FeSi-type CrGe, -2% biaxial strain in the (001) plane
functional: DFT-PBEsol
density of electronic states g(E) within roughly 0.2 eV on either side of the Fermi level: 0.958 states/eV per atom
spin polarization near the Fermi level: 26.95 %
maximum local spin moment: 0.715 Bohr magnetons
E(ε) − E(0): 12.34 meV/atom
average in-plane stress (σ_xx + σ_yy)/2 (tensile > 0): -7.617 GPa

Mg2Cd3ZnS6 (P2/m), -3% uniaxial strain along [001], other dimensions held
functional: PET-OMat-S (machine-learned potential)
E(ε) − E(0): 5.759 meV/atom
tension-positive uniaxial stress: -3.096 GPa

triclinic C₄H₅NO₄S (P1̄)
functional: HSE06+D3(BJ)
computed direct band gap: 5.029 eV

CrCoPt2 (P4/mmm), +1.5% biaxial strain in the (001) plane
functional: r2SCAN+SOC
magnetization M: 1.27 μB/atom

orthorhombic CoPd₇Pt (Imm2), no spin
functional: DFT (r2SCAN)
density of electronic states g(E) within roughly 0.4 eV on either side of the Fermi level: 1.793 states/eV per atom

monoclinic C₂H₆Cl₂SO (P2₁)
functional: r2SCAN+D3(BJ)
ΔE_f: -0.31 eV/atom

cubic CuAlC₄N₄ (P4̄3m)
functional: DFT-PBEsol
electron effective mass m*: 2.69 m0

orthorhombic BaAg₂SiS₃Se (Cmc2₁)
functional: WC
remark: doubtful: it includes the strain energy of another functional's geometry
configurational energy (Cm ordering taken as zero): -0.606 meV/atom

trigonal Cd₅BeS₃Se₃ (P3m1)
functional: PET-MAD-S 1.6 (machine-learned potential)
shear modulus (VRH average): 16.34 GPa
VRH-averaged elastic modulus E: 44.73 GPa
elastic tensor component C11: 73.59 GPa
elastic tensor component C12: 45.56 GPa
elastic tensor component C13: 42.56 GPa
elastic tensor component C33: 107.1 GPa

C8H6Te2 (P21/c), at 1.5 GPa
functional: HSE06+D3
distance from H to its farthest first-shell neighbor: 1.086 Å
relative volume change: -11.73 %

tetragonal Ca₃In₂O₆ (I4/mmm), at 12 GPa
functional: DFT (r2SCAN)
mean atomic volume: 13.4 Å3/atom

monoclinic La₄NiPt₃Sn₂ (Cm), -1% biaxial strain in the (010) plane
functional: DFT-PBEsol
spectral reflectance at 589 nm: 50.97 %
n(589 nm): 2.964
extinction coefficient at 589 nm: 2.909
n(193 nm): 1.160
extinction coefficient at 193 nm: 2.123

B3 BeTe, +6.75% shear strain between [110] and [001]
functional: r2SCAN+SOC
E(ε) − E(0): 16.79 meV/atom
σ_shear: 3.518 GPa

orthorhombic FeSi₂ (Cmce), +3% biaxial strain in the (100) plane
functional: hybrid DFT (HSE06)
remark: doubtful: two programs disagree under PBEsol
electron effective mass m*: 2.95 m0

monoclinic C₃₀H₁₀F₆N₂O₄S₂ (P2₁/c), at 4 GPa
functional: r2SCAN+D3(BJ)
remark: without LO-TO splitting
highest-frequency Γ mode without LO–TO splitting: 3292 cm⁻¹

trigonal ZrNbInC (P3̄m1)
functional: DFT (r2SCAN)
mean atomic volume: 17.1 Å3/atom

SrBiCuS2Se (Cmcm), on the lattice of SrYCuS2Se
functional: DFT (r2SCAN)
electron effective mass m*: 0.33 m0

Li4Ba2SrCaP4 (C2/m), +0.75% uniaxial strain along [100]
functional: DFT-PBEsol
mean atomic volume: 22.5 Å3/atom

trigonal Li₃LaAs₂ (P3̄m1)
functional: r2SCAN+SOC
ΔE_f: -1.19 eV/atom

Zr (Fm-3m)
functional: hybrid DFT (HSE06)
bulk modulus B: 89 GPa
observed: Zr (P63/mmc): bulk modulus = 89.8 GPa

hexagonal Mo₃VS₈ (P6̄m2), at 3 GPa
functional: rev-vdW-DF2
mean atomic volume: 16.7 Å3/atom

tetragonal Ca₂Ag₈BiSb (P4̄m2), +4.5% shear strain between [100] and [001]
functional: DFT (r2SCAN)
average nearest-neighbor distance: 2.933 Å
smallest first-neighbour distance of bismuth: 3.261 Å
distance from Bi to its farthest first-shell neighbor: 3.551 Å

tetragonal Al₄BP₅ (I4̄m2), on the lattice of Ga4BP5
functional: DFT-PBEsol
shear modulus (VRH average): 51.78 GPa
VRH-averaged elastic modulus E: 133.2 GPa
elastic tensor component C11: 176.7 GPa
elastic tensor component C12: 46.43 GPa
elastic tensor component C13: 80.14 GPa

rhombohedral TiTlBr₆ (R3̄)
functional: DFT (r2SCAN)
density of electronic states g(E) within roughly 0.2 eV on either side of the Fermi level: 0.450 states/eV per atom